First-principles data

Task: estimate the r2SCAN result for HfTi2VO8 (Cmmm) (remark: doubtful).
Answer: spin polarization around the Fermi energy 99.67 %

Q: What does r2SCAN give for a (100) film of CoFe (~8 Å thick, outermost Fe replaced by Pt) (remark: doubtful)?
A: The spin polarization around the Fermi energy is -65.32 %.

Q: What does r2SCAN give for arsenic replacing silicon in ThCo2Si2 (No. 139) (substituted fraction x = 1/10) (remark: doubtful: the average over energy may be far from the value at the Fermi level itself, and can even change the other way)?
A: The spin polarization around the Fermi energy is 16.75 %.

Task: estimate the PBEsol result for FeCo6 (R-3).
Answer: spin polarization around the Fermi energy -49.70 % and highest spin magnetic moment among all atomic sites 2.475 Bohr magnetons

Task: estimate the PBEsol result for Zr2NbMn8Al (No. 156) (remark: doubtful: differences from other cells or methods may come from unequal k-meshes, smearings or other settings).
Answer: spin polarization around the Fermi energy 3.03 % and highest spin magnetic moment among all atomic sites 0.852 Bohr magnetons

Task: estimate the PBEsol result for the (110) face of CoNi2Cu2 (No. 139) (film thickness 5.2 Å).
Answer: spin polarization around the Fermi energy -76.91 % and highest spin magnetic moment among all atomic sites 1.788 Bohr magnetons

Task: estimate the LDA result for a sheet of ScVTe10 (No. 38) (2-layer).
Answer: spin polarization around the Fermi energy 44.22 % and highest spin magnetic moment among all atomic sites 0.854 Bohr magnetons

Q: What does PBEsol give for a (111) film of Ni3Fe (~8 Å thick, outermost Ni replaced by Co) (remark: doubtful)?
A: The spin polarization around the Fermi energy is -68.89 %.

Q: What does PBE give for the (10-10) surface of L11 NiCu (R-3m) (5.8 Å film) (remark: doubtful)?
A: The spin polarization around the Fermi energy is -61.52 %.

Q: What does PBE give for a (311) film of Rh (about 11 Å thick, with Co for the outermost Rh)?
A: The spin polarization around the Fermi energy is -16.24 % and the highest spin magnetic moment among all atomic sites is 1.910 Bohr magnetons.

Task: estimate the PBEsol result for the (110) face of neodymium hexaboride (No. 221) (film thickness 5.8 Å).
Answer: spin polarization around the Fermi energy 70.17 % and highest spin magnetic moment among all atomic sites 3.311 Bohr magnetons

Q: What does r2SCAN+D3(BJ)-ATM give for corundum vanadium(III) oxide (remark: doubtful: the result may owe much to the strain of another method's geometry)?
A: The spin polarization around the Fermi energy is 87.26 % and the highest spin magnetic moment among all atomic sites is 1.495 Bohr magnetons.
Experimentally, it has an ordered moment of 1.2 μB (for V).

Task: estimate the MS2 result for a substitutional iron dopant in fcc gold (substituted fraction x = 1/27).
Answer: spin polarization around the Fermi energy -25.56 %, cell spin magnetic moment 2.436 Bohr magnetons and highest spin magnetic moment among all atomic sites 2.977 Bohr magnetons

Task: estimate the PBEsol result for the (0001) face of LiFe6Ge4 (No. 166) (film thickness 6.4 Å) (remark: doubtful).
Answer: spin polarization around the Fermi energy -23.32 %

Task: estimate the LDA result for strontium replacing barium in 2H-barium cobaltite (25% Sr substitution).
Answer: spin polarization around the Fermi energy -66.59 %, cell spin magnetic moment 3.99 Bohr magnetons and highest spin magnetic moment among all atomic sites 0.787 Bohr magnetons

Task: estimate the PBEsol result for the (0001) face of cerium sesquioxide (No. 164) (film thickness 11.9 Å).
Answer: spin polarization around the Fermi energy 97.64 % and highest spin magnetic moment among all atomic sites 0.913 Bohr magnetons

Q: What does PBE give for the (110) surface of bcc Fe (Im-3m) (10.0 Å film) (remark: doubtful)?
A: The spin polarization around the Fermi energy is -0.34 %.

Task: estimate the MS2 result for scandium replacing hafnium (site 3 of 3) in Hf5Co4Ni (No. 123) (20% Sc substitution).
Answer: spin polarization around the Fermi energy 36.64 %

Task: estimate the PBE result for the (11-20) face of NiFe (No. 187) (film thickness 4.9 Å) (remark: doubtful).
Answer: spin polarization around the Fermi energy -73.58 %

Task: estimate the PBE result for the (001) surface of CePtSi2 (Cmcm) (4.2 Å film).
Answer: spin polarization around the Fermi energy 45.16 % and highest spin magnetic moment among all atomic sites 0.719 Bohr magnetons

Task: estimate the vdW-DF2 result for a sheet of BiCrS2Br2 (No. 25) (2-layer).
Answer: spin polarization around the Fermi energy 99.91 % and highest spin magnetic moment among all atomic sites 3.169 Bohr magnetons

Task: estimate the PBE result for the (110) face of B2 CoTi (film thickness 16.9 Å).
Answer: spin polarization around the Fermi energy 34.92 %

Q: What does PBEsol give for Fe3Co (No. 51)?
A: The spin polarization around the Fermi energy is -2.77 % and the highest spin magnetic moment among all atomic sites is 2.618 Bohr magnetons.

Task: estimate the PBEsol result for YTiO3 (No. 161) (remark: doubtful: the average over energy may be far from the value at the Fermi level itself, and can even change the other way).
Answer: spin polarization around the Fermi energy 70.24 %

Q: What does PBEsol give for the (110) face of CoAgAl2 (No. 123) (film thickness 6.1 Å) (remark: doubtful)?
A: The spin polarization around the Fermi energy is -20.63 %.

Task: estimate the PBE result for the (100) surface of CeCu2SiGe (I4mm) (4.1 Å film).
Answer: spin polarization around the Fermi energy 72.74 % and highest spin magnetic moment among all atomic sites 0.867 Bohr magnetons

Q: What does r2SCAN give for the (001) face of Cu2MnSn (No. 63) (film thickness 4.3 Å) (remark: doubtful)?
A: The spin polarization around the Fermi energy is 18.13 %.

Task: estimate the PBEsol result for the (110) face of Fe2Co3Ga (No. 123) (film thickness 6.0 Å).
Answer: spin polarization around the Fermi energy -47.63 % and highest spin magnetic moment among all atomic sites 2.772 Bohr magnetons

Q: What does LDA give for the (11-20) face of manganese telluride (No. 194) (film thickness 8.1 Å)?
A: The spin polarization around the Fermi energy is -36.09 % and the highest spin magnetic moment among all atomic sites is 2.691 Bohr magnetons.

Task: estimate the r2SCAN+rVV10 result for a neutral chromium-on-iron antisite in CrFeB4 (No. 187) (supercell of 24 atoms) (remark: doubtful: the k-mesh, or the interpolation on it, may be too coarse).
Answer: spin polarization around the Fermi energy 3.42 %, cell spin magnetic moment 3.098 Bohr magnetons and highest spin magnetic moment among all atomic sites 0.654 Bohr magnetons

Task: estimate the PBEsol result for a neutral iron monovacancy (site 1 of 3) in Fe7Co (No. 139) (biaxial ε_∥ = -2.4% on (001), 32 atoms/cell).
Answer: spin polarization around the Fermi energy 11.13 %, cell spin magnetic moment 69.74 Bohr magnetons and highest spin magnetic moment among all atomic sites 2.523 Bohr magnetons

Q: What does LDA give for a neutral selenium monovacancy (site 4 of 4) in MnSb2Se4 (No. 2) (supercell of 28 atoms) (remark: not the ground state; doubtful)?
A: The spin polarization around the Fermi energy is 7.84 %.